First-principles data

Compound & Symmetry & System & Functional & Remark & Conduction band minimum below the vacuum level [eV] \\
\hline
Cd5SSe4 & I-4m2 & (100) surface, 4.3 Å film & hybrid DFT (HSE06) & - & 3.53 \\
GaPbIO6 & P312, trigonal & (11-20) facet, 5.2 Å film & optPBE-vdW & - & 4.41 \\
Al5P3As2 & C2 & (100) surface, 17.6 Å film & DFT (r2SCAN) & - & 4.61 \\
HfTeHI & R3m, rhombohedral & nanosheet, 1 layer & r²SCAN+D3(BJ) & doubtful & 2.38 \\
YIr2O6 & P-31m & (11-20) surface, 5.2 Å film & MS-B86bl & not the ground state & 5.25 \\
LaSF & P-6m2 & (11-20) surface, 8.2 Å film & vdW-DF-cx & - & 3.40 \\
MgCuP & P6_3mc, hexagonal & (11-20) facet, 3.9 Å film & hybrid DFT (HSE06) & - & 3.60 \\
TaWReS6 & Cm, monoclinic & nanosheet, 3 layers & optB88-vdW & doubtful & 4.64 \\
Ge3Si & P21/m & (010) surface, 11.8 Å film, hydrogen-capped & DFT-PBEsol & - & 3.50 \\
SrCu2Se2 & P-3m1 & (11-20) surface, 8.2 Å film & r²SCAN+D3(BJ) & - & 2.44 \\
Li2PbO3 & - & (010) thin film, about 14 Å thick & HISS+SOC & - & 3.70 \\
Sn4PtS3Se7 & Cm, monoclinic & nanosheet, 2 layers & rVV10 & doubtful & 5.51 \\
B2PSb & R3m & (11-20) surface, 6.9 Å film & hybrid DFT (HSE06) & - & 4.47 \\
Cs2BeO2 & C2/m, monoclinic & (0 1 0) facet, 5.9 Å film & SG4 & - & 0.88 \\
Fr3IrF6 & Fm-3m, cubic & (1 1 0) facet, 13.6 Å film & DFT-PBEsol & doubtful: the cells may differ in a second way, such as a distortion that only some of them made, so their differences needn't come from the stated change & 1.74 \\
monoclinic NaSbS2 & C2/c, monoclinic & (0 0 1) facet, 8.5 Å film & DFT-PBEsol & - & 4.17 \\
Li2Cu2TiS4 & I-42m & (001) surface, 16.8 Å film & r²SCAN+rVV10 & - & 2.00 \\
FrZnAs & P-6m2, hexagonal & (11-20) facet, 6.4 Å film & hybrid DFT (HSE06) & - & 2.23 \\
LiMgBN2 & I-4m2, tetragonal & (1 0 0) facet, 15.1 Å film & hybrid DFT (HSE06) & - & 1.85 \\
In2Al2N3P & P3m1, trigonal & (11-20) facet, 5.1 Å film & DFT-PBEsol & - & 4.39 \\
BaZn2Sb2 & P-3m1 & (11-20) surface, 9.1 Å film & DFT (r2SCAN) & - & 2.70 \\
Rb4OBr2 & I4/mmm, tetragonal & (1 0 0) facet, 5.4 Å film & PBEsol+D3 & - & 0.61 \\
InGaNSb & Pmn2_1, orthorhombic & (1 0 0) facet, 5.7 Å film & DFT-PBEsol & - & 4.37 \\
Pb2SSe & I41/amd & (101) surface, 10.7 Å film & EV93 & - & 2.62 \\
Mg2HgZnTe4 & P3m1, trigonal & (11-20) facet, 4.5 Å film & HSEsol & - & 3.12 \\
Pb2CdTe3 & Immm & (001) surface, 19.9 Å film & WC & - & 4.27 \\
Cs3GaF6 & R-3, rhombohedral & (11-20) facet, 13.4 Å film & hybrid DFT (HSE06) & - & 1.22 \\
ScO2 & C2/m, monoclinic & (0 1 0) facet, 10.1 Å film & DFT (LDA) & - & 2.23 \\
SrPb2F6 & Immm, orthorhombic & (0 0 1) facet, 6.2 Å film & DFT (r2SCAN) & - & 1.89 \\
clinopyroxene CaFeGe2O6 & - & (0 0 1) facet, 10.4 Å film & hybrid DFT (HSE06) & doubtful: this k-mesh is coarse for a metal & 2.63 \\
Ga2BN3 & Imm2, orthorhombic & (1 0 0) facet, 7.4 Å film & hybrid DFT (HSE06) & - & 3.09 \\
RuTlF6 & R-3m & (11-20) surface, 7.7 Å film & HISS & - & 6.18 \\